Task: estimate the r²SCAN result for lanthanum sulfide iodide (LaSI) [P21/c].
Answer: formation energy from the elements -2.21 eV per atom

Task: estimate the HSE result for O4Sn2Th [I4/mmm].
Answer: formation energy from the elements -2.38 eV per atom

Task: estimate the r²SCAN result for Sr2Th2Cu4Si [P-3m1].
Answer: formation energy from the elements -0.23 eV per atom

Task: estimate the r2SCAN+rVV10 result for caesium hexafluorotitanate (Cs2TiF6) [Fm-3m].
Answer: formation energy from the elements -3.58 eV per atom

Q: What does r²SCAN give for Br4GeLi2 [Fmm2]?
A: The formation energy from the elements is -1.21 eV per atom.

Task: estimate the HSE result for Li15N3Te7 [Cm].
Answer: formation energy from the elements -0.95 eV per atom

Task: estimate the GGA-PBEsol result for KThAu2Ge2 [P-3m1].
Answer: formation energy from the elements -0.51 eV per atom

Q: What does r2SCAN+rVV10 give for P5S3Zn [P-1]?
A: The formation energy from the elements is -0.27 eV per atom.

Task: estimate the r²SCAN result for Cd2Ge3O8 [C2/m].
Answer: formation energy from the elements -1.69 eV per atom

Q: What does r²SCAN give for Be4Li [P-3m1]?
A: The formation energy from the elements is 0.12 eV per atom.

Task: estimate the r²SCAN result for MoTa2Tc [Fm-3m].
Answer: formation energy from the elements -0.39 eV per atom

Task: estimate the vdW-DF-cx result for Cl3HOTl4 [R3].
Answer: formation energy from the elements -0.96 eV per atom

Task: estimate the r²SCAN result for LaPtSi [P63/mmc].
Answer: formation energy from the elements -1.22 eV per atom

Q: What does r2SCAN+D4 give for cuprous mercuric iodide (Cu2HgI4) [I-4]?
A: The formation energy from the elements is -0.25 eV per atom.

Q: What does r²SCAN give for O3RaTa [Pm-3m]?
A: The formation energy from the elements is -3.03 eV per atom.

Q: What does r²SCAN give for Hg2MoO4·H2O [P1]?
A: The formation energy from the elements is -1.22 eV per atom.

Q: What does r²SCAN give for CaMgPb2 [P4/mmm]?
A: The formation energy from the elements is -0.39 eV per atom.

Task: estimate the r2SCAN+rVV10 result for Na2AlBS4 [P2/c].
Answer: formation energy from the elements -1.15 eV per atom

Q: What does vdW-DF3-opt2 give for mercury(I) monofluorophosphate (Hg2PO3F) [P1]?
A: The formation energy from the elements is -1.55 eV per atom.

Task: estimate the r²SCAN result for ScZr [P-6m2].
Answer: formation energy from the elements 0.03 eV per atom

Task: estimate the r²SCAN result for Ag4Cd2Sr [I4/mmm].
Answer: formation energy from the elements -0.20 eV per atom

Q: What does r²SCAN give for Be2Ir3La [P6/mmm]?
A: The formation energy from the elements is -0.70 eV per atom.

Q: What does r²SCAN give for Ca3NPb [Pm-3m]?
A: The formation energy from the elements is -0.93 eV per atom.

Task: estimate the r2SCAN+U result for CoO6SbSr2 [P-1].
Answer: formation energy from the elements -2.29 eV per atom